First-principles data

* Ni4RuGa5 (P4/mmm): r2SCAN Ni 3d contribution to N(EF) in states per eV per Ni atom 0.55, Ru 4d contribution to N(EF) in states per eV per Ru atom 0.76, Ga 4s contribution to N(EF) in states per eV per Ga atom 0.033, Ga 4p contribution to N(EF) in states per eV per Ga atom 0.21
* Ce₅Ru₁₉P₁₂ (#189): r2SCAN Ce 5d contribution to N(EF) in states per eV per Ce atom 0.42, Ce 4f contribution to N(EF) in states per eV per Ce atom 1.25, Ru 4d contribution to N(EF) in states per eV per Ru atom 0.44, P 3p contribution to N(EF) in states per eV per P atom 0.15
* Zr₂Co₂Zn₃ (#12): r2SCAN Zr 4d contribution to N(EF) in states per eV per Zr atom 0.84, Co 3d contribution to N(EF) in states per eV per Co atom 0.56, Zn 3d contribution to N(EF) in states per eV per Zn atom 0.012
* Ti5Fe4Cu (P4/mmm): r2SCAN Ti 3d contribution to N(EF) in states per eV per Ti atom 0.52, Fe 3d contribution to N(EF) in states per eV per Fe atom 0.42, Cu 3d contribution to N(EF) in states per eV per Cu atom 0.20
* HfRh2 (Cmmm): r2SCAN Hf 5d contribution to N(EF) in states per eV per Hf atom 0.32, Rh 4d contribution to N(EF) in states per eV per Rh atom 0.57
* Mg₂RhGa (#194): r2SCAN Rh 4d contribution to N(EF) in states per eV per Rh atom 0.59, Ga 4s contribution to N(EF) in states per eV per Ga atom 0.067, Ga 4p contribution to N(EF) in states per eV per Ga atom 0.94
* Mg₂Ag₃Al (#63): r2SCAN Ag 4d contribution to N(EF) in states per eV per Ag atom 0.036, Al 3p contribution to N(EF) in states per eV per Al atom 0.40
* Au₈In (#139): r2SCAN Au 5d contribution to N(EF) in states per eV per Au atom 0.090, In 5s contribution to N(EF) in states per eV per In atom 0.12, In 5p contribution to N(EF) in states per eV per In atom 0.45
* La₂RhS (#63): r²SCAN+rVV10 La 5d contribution to N(EF) in states per eV per La atom 0.75, La 4f contribution to N(EF) in states per eV per La atom 0.099, Rh 4d contribution to N(EF) in states per eV per Rh atom 0.30, S 3p contribution to N(EF) in states per eV per S atom 0.055
* Ca3MgCu3 (Cmcm): r2SCAN Ca 3d contribution to N(EF) in states per eV per Ca atom 0.52, Cu 3d contribution to N(EF) in states per eV per Cu atom 0.066
* As (Cmce): r²SCAN+rVV10 As 4s contribution to N(EF) in states per eV per As atom 0.001, As 4p contribution to N(EF) in states per eV per As atom 0.004
* TaPd₂Pt₈ (#12): r2SCAN Ta 5d contribution to N(EF) in states per eV per Ta atom 0.25, Pd 4d contribution to N(EF) in states per eV per Pd atom 0.97, Pt 5d contribution to N(EF) in states per eV per Pt atom 1.04